Simulation summary

## Mg2TeSe in I-42d, F on Te's site
r²SCAN+rVV10 with HSE06 band edges results
E_ZPL (hole capture, initial charge 0): 2.46 eV
Franck-Condon shift dFC for capture of a hole by a center of charge 0: 1.13 eV
average phonon energy ⟨ħω⟩ for hole trapping at a defect of charge 0: 23 meV
lower bound on the HR factor for hole capture at charge 0: 49.6
classical nonradiative hole-trapping barrier (defect charge 0 before capture): 0.39 eV
luminescence peak if a centre of charge 0 captures a hole radiatively: 1.33 eV